1. gaseous FeF(CO)4⁺, cation of: tetracarbonylfluoroiron: ωB97M-V//ωB97X-D3(BJ) (remark: a ground state's spin is unsure) multiplicity of the electronic ground state 5